Computed values

Formula	Case	Functional	Remark	Ligand uptake energy (negative = exothermic) [eV]
surface-fluorinated monoclinic HfO<sub>2</sub>(-111) (F coverage: 18.3 atoms/nm²)	reaction Hf(OH)2* + F* + H2O(g) → Hf(OH)3* + HF(g) at a top Hf atom (originally bonded to 6 F; already out on the surface, 6.3 Å from its lattice site), rebuilt surface geometry, in-plane cell area 1.31 nm²	rev-vdW-DF2//r²SCAN+rVV10	not checked against measurements; includes a rearrangement of the surface; the surface has many rebuilt forms, and lower ones may exist; the surface is metastable, as it has a lower form	-0.03